Crystal & Symmetry & Case & Method & Remark & Result \\
\hline
baddeleyite (zirconia) & - & nitrogen–aluminum complex ($\mathrm{N_{O}}$–$\mathrm{Al_{Zr}}$), charge -1, spin 1/2, on the O site with 3 Zr at a mean 2.09 Å, about C1 symmetry, nucleus: O with 4 Zr at 2.13 to 2.31 Å, 3.07 Å from the atom with the most spin & HSE & this charge is never the stable one & p contribution to the site's PAW-sphere spin magnetisation 0.008 electrons \\
charge-compensated La/Y co-doped polar orthorhombic HfO$_2$ (Pca2_1) with La on 3.12% and Y on 3.12% of cation sites and vacancies on 1.56% of O sites & - & stress-free, single Hf$_{30}$LaYO$_{63}$ special quasirandom structure, collective polarization reversal through the Pbcm intermediate with oxygen crossing the cation planes & GGA-PBEsol & the same calculation in r2SCAN+rVV10 missed its lab check; real films switch at far lower fields & homogeneous-switching coercive field from the path's steepest slope, forward 18.4 MV/cm; E$_c$ (intrinsic, max. path slope, backward) 18.5 MV/cm \\
amorphous SiO$_2$ with 4.1 OH/nm² & - & reaction O-H* + O-Co(iPr-amd)* → (O)2Co* + HiPr-amd (later ligand exchange; following O-H* + Co(iPr-amd)2 → O-Co(iPr-amd)* + HiPr-amd; the grafted Co is bonded to one O of the surface; iPr-amd = N,N'-diisopropylacetamidinato), 1.45 nm² surface cell & HSE06-D3(BJ)//r2SCAN+rVV10 & r2SCAN+rVV10 missed its lab check on barriers; a spin crossing wasn't calculated; may be largely strain; one patch of a glass that a learned potential made; the reference surface isn't in its lowest form & ΔE‡ (from the start of the path) 0.05 eV; E$_a$,rev (from adsorbed products) 0.83 eV; overall energy barrier including desorption (largest rise from any state to a later one) 2.41 eV \\
hydroxylated α-Al$_2$O$_3$(0001) surface with 15.3 bridging OH groups per nm² & - & band of the O-H stretch of hydrogen-bonded OH bonded to two Al and Ru (the higher in wavenumber of 2 such; one mode per cell) at the reacting site after the step O-H* + Ru(EtCp)2 → O-Ru(EtCp)* + EtCpH, cell area 1.4 nm² & r2SCAN+rVV10 & such values missed their lab check in r2SCAN+rVV10; the product may have lower forms & ω$_{harm}$ 3634 cm^-1; harmonic frequency of the deuterated isotopologue (D replacing H) 2646 cm^-1 \\
hafnon (hafnium silicate) & - & phosphorus–lanthanum complex ($\mathrm{P_{Si}}$–$\mathrm{La_{Hf}}$), charge 0, atom: P with 4 O at 1.53 to 1.55 Å, part of the defect & HSE06 ΔSCF on r2SCAN geometries & such values missed their lab check, which had only other elements & P 2p XPS chemical shift vs. P on the Si site (q = +1) -0.49 eV \\
interstitial O in amorphous InGaZnO4 of low density (5.53 g/cm³) & - & charge -2, as an oxide ion, with O bonded to Ga at 1.84 Å, Zn at 1.97 Å, In at 2.18 Å, Zn at 2.28 Å & r²SCAN & a learned potential made the glass & wavenumber of the highest harmonic normal mode of the defect in a frozen host 615 cm^-1; AIM charge q(O) of that atom -1.31 e \\
elementary step BH$_3$* → BH$_2$* + H* on the Ru(10$\bar{1}$5) surface precovered by 2.4 Me-amd nm⁻² & - & 1.69 nm² cell, Me-amd: N,N'-dimethylacetamidinate & optB88-vdW//rev-vdW-DF2 & the same calculation in rev-vdW-DF2 missed its lab check on clean surfaces' barriers; the clean surface's cell may differ in width & change in transition-state energy from the clean surface, with both energies relative to the gas 0.22 eV \\
W2C & P-31m & interstitial Ta & PBEsol on r2SCAN geometries & not checked against measurements; it pushes an atom of W off its site & Ta defect formation energy (reference: elemental bulk Ta) 5.37 eV \\
CO adsorbed on Si-terminated NiSi2(111) precovered with 10.4 Si per nm² & - & 1.15 nm² cell & rev-vdW-DF2 & - & sum of net atomic Bader charges over the adsorbate -0.14 e; ΔWF on adsorption 0.02 eV; ω$_{max}$ of the adsorbate (harmonic) 2009 cm^-1 \\
Ir(CH$_2$CCH$_2$) adsorbed on silicon-terminated IrSi(011) (lattice axes b < a < c) with a precoverage of 16.5 Si per nm² & - & surface cell area 1.57 nm² & r2SCAN+rVV10//rev-vdW-DF2 & the same calculation in rev-vdW-DF2 missed its lab check on clean surfaces; the surface itself rearranges & formation energy w.r.t. Ir(s) + CH$_4$(g) + H$_2$(g) 2.58 eV; ΔΔE_ads vs. clean surface (positive = weaker binding) -1.10 eV \\
a-SnO$_2$ & - & reaction Sn-O + H2O → Sn-OH + H-O of one molecule with one Sn-O bond, breaking one 2.05 Å bond, chosen for its low saddle-point energy, between an attacked Sn with 5 O ligands and a leaving O linking 3 Sn at 106° and 126° to the bond & r2SCAN on r2SCAN+rVV10 geometries & the same calculation in r2SCAN+rVV10 missed its lab check on reaction energies; a learned potential made the glass; other bonds change too; the search is unsure in glasses with a metal; the attacked bond doesn't fully break & energy of the product minus that of the free molecule plus the empty glass -0.64 eV \\
gas-phase conversion of MoO$_2$Br$_2$ to MoO$_2$(CH$_3$S)Br via protonolysis by CH$_3$SH with release of HBr & - & - & ωB97X-D3(BJ) & - & first reactant's reacting Mo–Br bond length 2.38 Å; MBO(Mo–Br) for the reacting bond in the first reactant 1.03; Hirshfeld atomic charge on molybdenum in reactant 1 0.83 e; H–S bond length (reacting bond, second reactant) 1.34 Å; Mayer bond order of the reacting H-S bond in the second reactant 0.98 \\
Si-terminated NbSi$_2$(10$\bar{1}$2) with 9.8 Si per nm² preadsorbed plus adsorbed atomic Nb & - & surface cell area 1.53 nm² & RPBE//rev-vdW-DF2 & the same calculation in rev-vdW-DF2 missed its lab check on clean surfaces; the surface itself rearranges & E$_f$ vs. bulk Nb -1.02 eV; ΔΔE_ads vs. clean surface (positive = weaker binding) -1.18 eV \\
niobium nitride Nb$_4$N$_3$ & I4/mmm, no. 139 & zirconium atom occupying a niobium lattice site, most stable of the symmetry-inequivalent sites, chemical-potential limits from the pure elements or the onset of spontaneous vacancies, other compounds neglected & PBEsol on r2SCAN geometries & not checked against measurements & heat of solution of bulk zirconium at the Nb-rich limit -1.06 eV; heat of solution of bulk zirconium at the N-rich limit -3.10 eV \\
AlI* → Al* + I* step on Al/Rh-terminated RhAl(110) carrying a preadsorbed oxygen density of 8.9 per nm² & - & surface cell area 1.01 nm² & RPBE//rev-vdW-DF2 & the surface itself rearranges; may include a further rebuilding of the surface; any barrier to entering the layer is left out & TS energy vs. gas-phase reactant -2.40 eV \\
initially bare amorphous HfO2, then modified (O replaced by 2 F: 10.0 per nm²) & - & recoil ejection of HfF from the surface, kick along the outward normal to the group HfF as a whole with ligands that it shared with its neighbours, which has 3 Hf-O, 2 Hf-F and 1 F-Hf bonds to the surface and whose Hf lies 3.39 Å below the highest atom, 1.19 nm² cell at 0 K, one trajectory after a recoil of 18.36 eV, the departing fragment being the kicked atoms with any ligands that hung on them, less any that have broken away & r2SCAN molecular dynamics & may be off, as the trajectory didn't conserve energy well; a learned potential made the glass & drag-back force on the escaping fragment at 129.86 fs -1.03 eV/Å; drag-back force on the escaping fragment at 157.31 fs 1.54 eV/Å; drag-back force on the escaping fragment at 187.69 fs 0.22 eV/Å; drag-back force on the escaping fragment at 219.02 fs 0.49 eV/Å; drag-back force on the escaping fragment at 255.69 fs 0.17 eV/Å; drag-back force on the escaping fragment at 296.16 fs -2.59 eV/Å \\
cyclo[C(CH)CHCHCHCH]* + O* → cyclo[C(C)CHCHCHCH]* + OH* on Rh(100) & - & - & harmonic transition-state theory on RPBE//rev-vdW-DF2 & - & lg(k$_f$/s⁻¹) at 200 °C, site-normalised, unit coverages 2.1; lg(k$_f$/s⁻¹) at 300 °C, site-normalised, unit coverages 4.0; lg(k$_f$/s⁻¹) at 400 °C, site-normalised, unit coverages 5.3; common logarithm of the rate constant of the back reaction in s⁻¹ per site, at 300 °C and unit coverages 2.6 \\
a-In-Ga-O (cation ratio In:Ga = 1:5) & - & O atom (bonded to 1 In and 2 Ga; 3.79 Å from the defect) at an O vacancy (charge 0; the missing O was bonded to 1 In and 2 Ga; nearest metals Ga at 1.3 Å, Ga at 1.8 Å, In at 2.4 Å, Ga at 3.3 Å and Ga at 3.6 Å) & LAK on r2SCAN geometries & such values missed their lab check; a learned potential made the glass & oxygen-17 quadrupolar coupling C_Q 5.35 MHz \\
clean (110) surface of AlSb & - & reaction Al(CH3)3(g) → Al(CH3)2* + CH3* (dissociative adsorption; Al(CH3)2 goes to the Sb atom and CH3 to the Al atom) at two bonded surface atoms (bare Al and bare Sb), 1.61 nm² surface cell & ωB97M-V//r2SCAN+rVV10 & r2SCAN+rVV10 missed its lab check on barriers & E$_a$ from the adsorbed state 0.09 eV; apparent activation energy (TS relative to the separated reactants) -1.15 eV; reverse barrier height E$_b$,rev 0.38 eV \\
layer of adsorbed C5H7O2 on an Ir(100) slab & - & 1.86 nm² cell, acac: acetylacetonate & rev-vdW-DF2 & at best metastable in rev-vdW-DF2; lies above a mixture of thinner and denser layers in rev-vdW-DF2 & work function for an areal density of 3.8 adsorbates per nm² 3.28 eV; average QTAIM (Bader) charge per adsorbate at 3.8 nm⁻² -0.59 e \\
tetragonal (P42/nmc) ZrO2 with Ho on 12.5% of the cation sites and compensating vacancies on 3.12% of the O sites & - & stress-free, one quasi-random Zr28Ho4O62 cell & r2SCAN+rVV10 & - & volume per cation 33.87 Å³ \\
a-HfO$_2$ between two TiN(001) contacts & - & Hf atom (bonded to 2 N at 2.01 to 2.15 Å and 4 O at 2.08 to 2.25 Å; bonded to the added N; 2.2 Å into the amorphous HfO2 from the electrode's outer plane) at N on O's site (2.4 Å into the amorphous HfO2 from the electrode's outer plane) in a stack & PBEsol ΔSCF on r2SCAN geometries & atoms' shifts narrowly missed their lab check; one small model of the interface; the stack has a lower, rebuilt form; includes a wider rearrangement of the stack; a final state screened by an electron from the metal, up to 1 eV under the poorly screened one; the frozen core made Hf's shifts 21% too large in test molecules & Hf 4f core-level shift relative to the same atom in the defect-free structure -1.53 eV; Hf 4f binding-energy shift excluding final-state screening, vs. the same atom with no defect -1.04 eV; final-state term of ΔE$_B$(Hf 4f) relative to the same atom in the defect-free model -0.49 eV \\
Ir-Al compound IrAl & Pm$\bar{3}$m, no. 221 & one I atom captured by the Ir monovacancy, I coordinated by 8 Al and 6 Ir & r²SCAN & the real crystal is probably full of vacancies, unlike this ideal one; rough, from a coarse k-mesh & relaxation volume ΔV$_{rel}$ 15.9 Å³ \\
the gas-phase protolysis Pt(CH3)(cod)I + HI → Pt(cod)I2 + CH4 & - & cod: 1,5-cyclooctadiene & PW6B95-D3(BJ)//ωB97X-D3(BJ) & the same calculation in ωB97M-V missed its lab check on activation energies & enthalpy barrier at 298 K with respect to the free reactants on the singlet potential energy surface 49.6 kJ/mol \\
initially bare rutile GeO2(110), after replacing 2.8 O per nm² by 2 Br each & - & reaction O(surface) + Br2(g) → 2 Br(surface) + 1/2 O2(g), 1.07 nm² cell & HSE06//r2SCAN+rVV10 & not checked against measurements; sensitive to the slab's thickness & coverage-averaged reaction energy, 0 → this coverage 0.85 eV \\
gaseous MnCp(CO)(CNMe) & - & name: carbonyl(cyclopentadienyl)(methyl isocyanide)manganese & PBE0-D3(BJ)//ωB97X-D3(BJ) & the singlet is spin-contaminated, so the true gap may differ much; a ground state's spin is unsure & relative electronic energy of the singlet (triplet = 0) 0.38 eV \\
zinc-blende ZnS & F$\bar{4}$3m, no. 216 & hydrogen–aluminum complex ($\mathrm{H_{i}}$–$\mathrm{Al_{Zn}}$), charge 0, C3v symmetry, local vibrational mode: the 5th highest of 5, in a phonon gap & r²SCAN & its lab check passed, but had no case like this & harmonic frequency shift Δω for ³⁴S substituting for one ³²S at a distance of 2.58 Å from the defect's aluminum -1.9 cm^-1 \\
SrTiO3 & Pm-3m & cubic perovskite structure & r²SCAN & - & net Bader charge of Ti on the site with 6 O nearest neighbors 2.32 e \\
SiCl$_3$–Cl bond-breaking step SiCl$_4$* → SiCl$_3$* + Cl* on Ni-terminated δ-Ni$_2$Si(100) (b < a < c) with 13.4 Si nm⁻² preadsorbed & - & surface cell area 1.05 nm² & optB88-vdW//rev-vdW-DF2 & the same calculation in rev-vdW-DF2 missed its lab check on clean surfaces' barriers; the saddle is mainly another motion than the bond's breaking & activation energy (E$_a$) relative to the adsorbed reactant state 0.57 eV; TS energy vs. gas-phase reactant 0.01 eV \\
orthorhombic (Pca2_1) Hf$_{0.5}$Zr$_{0.5}$O$_2$(001) ferroelectric capacitor with Mo(110) electrodes at zero bias & - & 8 cation planes thick, ordered alloy, bcc Mo strained to fit the film, abrupt single-domain model, polarization counted from cubic fluorite, with Mo in place of all the outermost cations and 1 O added for each outermost cation at its top interface, polarized toward the top interface, at the interface that the polarization points away from & r2SCAN+rVV10 & not checked against measurements & areal density of contacts between oxygen in the film and molybdenum in the electrode 18.9 per nm²; minimum d(O–Mo) across the interface (film O, electrode Mo) 2.06 Å; average O(film)–Mo(electrode) bond length 2.18 Å; areal density of contacts between hafnium in the film and molybdenum in the electrode 12.6 per nm²; minimum d(Hf–Mo) across the interface (film Hf, electrode Mo) 2.96 Å; average Hf(film)–Mo(electrode) bond length 3.43 Å \\
the reaction Ti(N(CH3)2)2Cl2(g) + 3 SiH2I2(g) → TiSi2(s) + 2 CH3NCH2(g) + SiCl2(g) + H2(g) + 6 HI(g) & - & - & RPBE//rev-vdW-DF2 & this method missed its lab check, putting depositions too far uphill & ΔE$_{el}$ for the reaction 7.63 eV; thermodynamic driving force as ΔG of reaction at 200 °C, each gas at 1 bar 3.29 eV; thermodynamic driving force as ΔG of reaction at 300 °C, each gas at 1 bar 2.53 eV; thermodynamic driving force as ΔG of reaction at 400 °C, each gas at 1 bar 1.76 eV \\
Be (beryllium) & P6$_3$/mmc, no. 194 & (10$\bar{1}$0)[$\bar{1}$2$\bar{1}$0] shear loading, all other σ$_{ij}$ = 0 & RPBE & - & true shear stress τ at γ = 1.4% 1.89 GPa; true shear stress τ at γ = 3.5% 4.64 GPa; true shear stress τ at γ = 7% 8.73 GPa; true shear stress τ at γ = 10.5% 11.8 GPa; true shear stress τ at γ = 12.2% 12.9 GPa; true shear stress τ at γ = 14% 13.6 GPa \\